First-principles data

According to r²SCAN+rVV10, ZnIn2SnP4 in I-42m has a magnetic moment of 0.0 μ_B/atom.

At the r²SCAN level, AgLu7Ge4O20 in C2/c shows a magnetic moment of 0.0 μ_B/atom.

According to r²SCAN+rVV10, TcBiO5 in P-1 has a mean atomic volume of 16 Å³/atom.

At the r²SCAN level, Ni5Ac in P6/mmm shows a bulk modulus K of 135 GPa.